DFT results

[r²SCAN] C on O's site near the interface of amorphous SiO2 on amorphous InGaZnO4, 2.2 Å into the amorphous InGaZnO4 from interface 2 (remark: one site in one model; shallow levels aren't counted; includes a wider rearrangement of the stack): stable charge across the gap of amorphous InGaZnO4 = 6 e